Task: estimate the DFT-r2SCAN result for Cu at the Mo position (Cu$_\text{Mo}$) in Mo$_2$C in #60.
Answer: Bader charge on Cu 0.32 e, atomic magnetic moment of copper 0.0 μB, Ω$_{rel}$ -2.1 Å³ and closest Cu-C contact 2.08 Å

Task: estimate the DFT-r2SCAN result for copper in place of an tantalum atom in amorphous TaN (mean of the per-site values) (remark: a learned potential made the glass).
Answer: Bader charge of Cu 0.45 e, atomic volume of Cu from Bader analysis 11.5 Å³, local moment on the Cu atom 0.0 μB and distance between Cu and the closest atom 1.96 Å

Task: estimate the DFT-r2SCAN result for an extra Cu atom in methyl-doped organosilicate glass (SiCOH) at one CH3 to three Si (q = 0, mean over supercells) (remark: the glass is a bond-switching model).
Answer: Cu Bader charge, transition-state configuration of migration 0.16 e, total magnetic moment at the transition state of migration 1 μB, nearest-neighbor distance of Cu at the transition state of migration 1.86 Å and transition-state strain energy of the glass matrix for migration 0.75 eV

Task: estimate the DFT-r2SCAN result for interstitial Cu at the prismatic stacking fault on (11-20) in ZnO in P63mc (with a shift of 1/2[1-101], charge +1).
Answer: Bader charge of Cu at the lowest-energy site in the fault 0.58 e, d$_{NN}$(Cu), lowest-energy fault site 1.865 Å, copper Bader net charge away from the fault (bulk-like site) 0.58 e and nearest-neighbor distance of Cu far from the fault 1.798 Å

Q: What does DFT-r2SCAN give for Mg on Cu's site in Cu2O in Pn-3m (charge +1)?
A: The Bader charge on a single Cu atom at 3.4 Å from the defect centre, the higher of 2 distinct values there is 0.56 e, the q$_{Bader}$(Cu) for one atom 3.6 Å from the defect center is 0.57 e, the q$_{Bader}$(Cu) for one atom 4.3 Å from the defect center is 0.54 e, the q$_{Bader}$(Cu) for one atom 4.4 Å from the defect center is 0.55 e, the average Bader charge of 2 Cu atoms 4.7 Å from the defect center is 0.56 e and the q$_{Bader}$(Cu) for one atom 5.7 Å from the defect center is 0.58 e.

Task: estimate the DFT-r2SCAN result for Cu interstitial in a-TeO$_2$ (q = 0, mean over supercells) (remark: a learned potential made the glass).
Answer: Cu Bader charge, initial configuration of migration 0.90 e, total spin moment at the initial state (IS) of the hop 1 μB, nearest-neighbor distance of Cu in the initial state of migration 1.92 Å and lattice strain energy of the amorphous network before the migration jump 3.27 eV

Q: What does r2SCAN (VASP) give for the Cu interstitial at a (110) APB in GaAs in #216 (after a lateral shift from the ideal structure, charge state +1)?
A: The Bader charge of Cu at the lowest-energy site in the fault is 0.2 e, the distance from Cu to its nearest As neighbour at the most energetically favourable site in the fault is 2.406 Å, the copper Bader net charge away from the fault (bulk-like site) is 0.3 e and the shortest Cu–As bond length far from the fault is 2.492 Å.

Task: estimate the DFT-r2SCAN result for Cu migration by the vacancy mechanism in RuAl in Pm-3m (on Ru's site, paired with a vacancy of Ru).
Answer: Q$_B$(Cu, TS) from Bader charge analysis -0.68 e, Cu magnetic moment at the saddle point 0.0 μB, transition-state relaxation volume 1.6 Å³, nearest copper-aluminum distance at the transition state 2.63 Å and nearest copper-ruthenium distance at the transition state 2.86 Å

Q: What does r2SCAN on r2SCAN+rVV10 geometries give for a surface Cu atom (bonded to 9 Cu, and to Zr of the adsorbate; 0.3 Å below the adsorbate-free surface's top heavy atom) beside intact adsorbed ZrI4 on pristine copper (111) substrate (at a coverage of 1.14/nm²)?
A: The Cu Bader charge (ground state) is -0.39 e and the final-state Bader charge of Cu, including the core-hole charge is 0.06 e.

Task: estimate the DFT-r2SCAN result for Cu interstitial in a-Sc$_2$O$_3$ (q = 0, average of the lowest-energy sites of the cells) (remark: a learned potential made the glass; charge or spin leaves the guest in some cells).
Answer: Bader charge of Cu 0.30 e and M$_{tot}$ 1 μB

Task: estimate the DFT-r2SCAN result for Cu diffusion by exchange with a vacancy in V$_2$N in #162 (replacing vanadium, with a vanadium-site vacancy as its partner).
Answer: net atomic charge of Cu from Bader analysis, lowest-energy state 0.28 e, m_Cu, lowest-energy state 0.0 μB, ground-state relaxation volume -2.8 Å³ and nearest copper-nitrogen separation in the lowest-energy state 1.95 Å

Task: estimate the r2SCAN+rVV10 result for Cu single atom on pristine 1H-phase WS$_2$ monolayer, free-standing (at the relaxed adatom position).
Answer: Bader charge of Cu 0.35 e, Hirshfeld moment on Cu 0.39 μB, M$_{tot}$ 1 μB, shortest Cu–S distance d$_{min}$ 2.25 Å and shortest Cu–W distance d$_{min}$ 2.84 Å

Task: estimate the DFT-r2SCAN result for Cu interstitial migration in HfC in #225.
Answer: net atomic charge of Cu from Bader analysis, lowest-energy state 0.09 e, m_Cu, lowest-energy state 0.0 μB, ground-state relaxation volume 16.1 Å³, nearest copper-carbon separation in the lowest-energy state 2.04 Å and nearest copper-hafnium separation in the lowest-energy state 2.29 Å

Q: What does DFT-r2SCAN give for an extra Cu atom in amorphous ZnSnO3 (charge +1, mean over cells) (remark: a learned potential made the glass)?
A: The Cu Bader charge, initial configuration of migration is 0.73 e, the total spin moment at the initial state (IS) of the hop is 0 μB, the nearest-neighbor distance of Cu in the initial state of migration is 1.83 Å and the lattice strain energy of the amorphous network before the migration jump is 1.62 eV.

Task: estimate the DFT-r2SCAN result for an extra Cu atom in amorphous Ru80P20 (relaxed from the largest voids, mean over sites) (remark: a learned potential made the glass).
Answer: net Bader charge on Cu at the saddle point of the lowest-barrier jump 0.12 e, atomic volume of Cu from Bader analysis, saddle point of the easiest hop 10.5 Å³, local magnetic moment of Cu at the transition state of the lowest-barrier jump 0.0 μB and closest-atom distance from Cu at the transition state of the lowest-barrier diffusion hop 2.26 Å

Q: What does DFT-r2SCAN give for Cu interstitial in a-Ta$_{50}$N$_{32}$O$_{18}$ (initially placed in the largest voids and relaxed, averaged over sites) (remark: a learned potential made the glass)?
A: The Bader charge of Cu at its equilibrium site is 0.17 e, the Bader volume of Cu at its equilibrium site is 12.8 Å³, the on-site magnetic moment of copper in its relaxed configuration is 0.0 μB and the nearest-neighbour distance from Cu at its equilibrium position is 2.03 Å.